| crystal | system | theory | remark | result |
|---|---|---|---|---|
| AlMe2Cl adsorbed on TiN(111), with a full layer of O in the places of the next N | molecular adsorption, coverage 1.08 nm⁻² | r2SCAN+rVV10 | partly dissociated, with a bond stretched by over 18%; an idealized termination; a bond of the surface opens | shortest Cl_ads–Ti_surf bond distance 2.29 angstrom; shortest Al_ads–O_surf bond distance 1.84 angstrom; largest Al-Cl bond length change upon adsorption 0.545 angstrom |
| ZrCl4/r-TiO2(110) (clean) | molecular adsorption, coverage 0.87 nm⁻² | r2SCAN+rVV10 | at best metastable, as a reacted form is lower in r2SCAN+rVV10 | shortest Cl_ads–Ti_surf bond distance 2.42 angstrom; shortest Zr_ads–O_surf bond distance 2.10 angstrom; largest Zr-Cl bond length change upon adsorption 0.355 angstrom |